With DFT-LDA, we obtain for the cubic TiCrIrZn(110) surface [No. 216] (10.7 Å film) (remark: doubtful: it includes the strain energy of another functional's geometry) a surface energy σ of 2.52 J/m².

With MACE-MPA-0 (machine-learned potential), we obtain for the rhombohedral Cu$_5$Al$_2$(0001) surface [No. 166] (14.3 Å film) a surface energy σ of 1.30 J/m².

Calculations on the orthorhombic Ca$_2$PF(010) surface [No. 59] (6.4 Å film) with r²SCAN yield a surface energy σ of 0.93 J/m².

With DFT-LDA, we obtain for the tetragonal ordered Ta$_{0.875}$Nb$_{0.125}$(100) surface [No. 139] (11.6 Å film) (remark: doubtful: it includes the strain energy of another functional's geometry) a surface energy σ of 2.83 J/m².

Calculations on the (110) surface of CaSc4Ga5 [P4/mmm] (7.1 Å film) with GGA-PBEsol yield a surface energy σ of 1.18 J/m².

With MEAM (force field), we obtain for the rhombohedral Fe$_3$Pt(0001) surface [No. 166] (5.2 Å film) a surface energy σ of 2.74 J/m².

Calculations on the monoclinic FePtNi(100) surface [No. 5] (8.5 Å film) with SevenNet-0 (machine-learned potential) yield a surface energy σ of 1.48 J/m².

Calculations on the rhombohedral Ta$_2$W$_3$Mo$_2$(0001) surface [No. 166] (12.9 Å film) with r2SCAN+SOC yield a surface energy σ of 4.18 J/m².

Calculations on the monoclinic Zr$_3$W$_3$N$_4$(100) surface [No. 5] (3.9 Å film) with r2SCAN+SOC (remark: doubtful: it includes the strain energy of another functional's geometry) yield a surface energy σ of 2.15 J/m².

Calculations on the (110) surface of AgCu [P4/mmm] (8.2 Å film) with SevenNet-l3i5 (machine-learned potential) yield a surface energy σ of 1.01 J/m².

Calculations on the tetragonal SrPtAuSn$_2$(100) surface [No. 129] (4.7 Å film) with GGA-PBEsol yield a surface energy σ of 0.75 J/m².

Calculations on the (100) surface of K4OBr2 [I4/mmm] (7.7 Å film) with r²SCAN yield a surface energy σ of 0.22 J/m².

With r²SCAN, we obtain for the trigonal ordered Cd$_{0.75}$Zn$_{0.25}$S$_{0.5}$Te$_{0.5}$(11$\bar{2}$0) surface [No. 156] (6.4 Å film) a surface energy σ of 0.30 J/m².

Calculations on the rhombohedral La$_5$NS$_4$(100) surface [No. 166] (13.6 Å film) with HSE (remark: doubtful: it includes the strain energy of another functional's geometry) yield a surface energy σ of 1.14 J/m².

With HSE, we obtain for the (010) surface of CsSnF2Br [Cm] (7.1 Å film) (remark: doubtful: it includes the strain energy of another functional's geometry) a surface energy σ of 0.07 J/m².

With DFT-LDA, we obtain for the monoclinic Cs$_2$CdAsH(010) surface [No. 11] (6.7 Å film) (remark: doubtful: it includes the strain energy of another functional's geometry) a surface energy σ of 0.39 J/m².